1. KTlCl$_2$ (R3m), substitutional Rb impurity at the K site, 1 in 7: PBEsol substitution energy 0.05 eV
2. Al₂B₄N₅As (R3, No. 146): HSE06 lattice parameter a 4.977 Å, unit-cell parameter c 15.13 Å
3. AgTeSe₄(010) surface (P2/c, No. 13), 7.9 Å thick layer: PBEsol density of states N(E) averaged over approximately EF ± 0.2 eV 0.413 states/eV per atom
4. AgCdGaSe₃ (Cc, No. 9): r2SCAN effective mass of electrons 0.08 mₑ
5. TaMoN₂(112̄0) surface (P3̄m1, No. 164), 8.6 Å thick layer: mBEEF (remark: doubtful: it includes the strain energy of another functional's geometry) E_surf 2.26 J/m2
6. ZrP2O7 (Pnnm), (001) surface, 8.2 Å film: r2SCAN+rVV10 E_vac − E_VBM 7.49 eV
7. L12 MnNi₃ (Pm3̄m, No. 221), zinc at the manganese position (ZnMn), site fraction 1/8: SevenNet-0 (machine-learned potential) substitution energy 0.09 eV
8. Sc8Se (P-62m): r2SCAN cell volume per atom 23.4 Å^3/atom
9. lithium niobate-type MgTiO₃: PBEsol+DMFT maximum dynamically screened moment of a d shell in the paramagnetic state 0.018 μ_B, highest instantaneous on-site magnetic moment of the d electrons 1.171 μ_B
10. MoOBr4 (I4), F substituting for O, 1 in 5: r2SCAN+rVV10 total spin moment per cell 1 μ_B, highest spin moment of any atom 0.325 μ_B
11. Y₂ScZn(110) surface (P4mm, No. 99), 12.1 Å thick layer: WC density of states N(E) averaged over approximately EF ± 0.2 eV 1.568 states/eV per atom
12. Pd3NiSe6 (R3), neutral Pd vacancy (site 3 of 3), 30-atom cell: PBEsol density of states N(E) averaged over approximately EF ± 0.4 eV 0.547 states/eV per atom
13. BaAuAl₂Ge(100) surface (I4mm, No. 107), 6.6 Å thick layer: PBEsol E_surf 0.96 J/m2
14. Sc₆InN₇ (I4/mmm, No. 139), carbon at the nitrogen position (CN) (site 3 of 4), C doping level: 14.3%: HSE06 (remark: doubtful: the moment doesn't fit the electron count, so bands are partly filled on this k-mesh) theoretical HOMO-LUMO gap 0.000 eV, total spin moment per cell 0.750 μ_B, highest spin moment of any atom 0.394 μ_B
15. Pd5Au7, (100) film, about 13 Å thick ({10-12} on the underlying hexagonal axes), with Cd for the outermost Au: HISS density of states N(E) averaged over approximately EF ± 0.2 eV 0.235 states/eV per atom
16. Ag₉Cu₃Sn₄ (Pm, No. 6), lead at the tin position (PbSn) (site 4 of 4), site fraction 1/8: HSE06 (remark: doubtful) density of states N(E) averaged over approximately EF ± 0.4 eV 0.248 states/eV per atom
17. Mg₂Cd₃HgTe₆ (P3m1, No. 156), neutral cadmium vacancy (VCd) (site 1 of 3), vs. pure elements, 36 atoms/cell: BEEF-vdW formation energy 2.46 eV
18. Ta2W, (001) film, about 10 Å thick, with Ti for the outermost Ta: PBEsol+DMFT maximum dynamically screened moment of a d shell in the paramagnetic state 0.115 μ_B, highest instantaneous on-site magnetic moment of the d electrons 1.619 μ_B, quasiparticle mass renormalization 1.070
19. ordered HfSe₁.₂Te₀.₈, bismuth at the tellurium position (BiTe) (site 3 of 4) in a sheet, site fraction 1/8: PBEsol theoretical HOMO-LUMO gap 0.000 eV
20. TiW₅PtAl (Pmm2, No. 25): r2SCAN enthalpy of formation -0.13 eV/atom
21. GeSi₃C(112̄0) surface (R3̄m, No. 166), 7.2 Å thick layer: PBEsol workfunction 4.75 eV
22. CdZn₅Se₃Te₃ (Cm, No. 8), lithium at the zinc position (LiZn) (site 3 of 5), site fraction 1/15: r2SCAN theoretical largest Eg near the Fermi energy 1.585 eV, theoretical HOMO-LUMO gap 0.000 eV
23. Ca₂Zn₃Ga₄Al (P4̄m2, No. 115), cadmium at the aluminum position (CdAl), site fraction 1/4: r2SCAN (remark: doubtful: two programs disagree under PBEsol) unit-cell parameter c 11.16 Å
24. B1 PbS, iodine at the sulfur position (IS), site fraction 1/16: SOGGA theoretical HOMO-LUMO gap 0.000 eV
25. NbCo₂Cu (Fm3̄m, No. 225), neutral antisite cobalt on the niobium sublattice (CoNb), vs. pure elements, 32 atoms/cell: r2SCAN+rVV10 (remark: doubtful) formation energy 0.52 eV
26. Ru₄Ir₄Co, film, in (100) orientation,, slab thickness of about 8 Å, surface indexed in the ordered cell: HSE06 magnetic moment per atom 0.45 μB per atom
27. KCoCl₃ (P6₃/mmc, No. 194): HSE06 highest spin moment of any atom 2.706 μ_B
28. Y6Ni6Al2Ga (Immm): BEEF-vdW density of states N(E) averaged over approximately EF ± 0.4 eV 0.795 states/eV per atom
29. YAgAl (P3m1), Mg substituting for Ag, 1 in 18: PBEsol density of states N(E) averaged over approximately EF ± 0.4 eV 0.628 states/eV per atom
30. MgMnCu₂S₄(100) surface (I4̄2m, No. 121), 8.0 Å thick layer: r2SCAN+rVV10 magnetic moment per atom 0.38 μB per atom
31. Ca2CrNbO6 (P21/c): r2SCAN+rVV10 (remark: not the ground state) magnetic moment per atom 0.30 μB per atom
32. Li2TlSbBr6 (R-3): r2SCAN lattice parameter a 6.938 Å, unit-cell parameter c 23.79 Å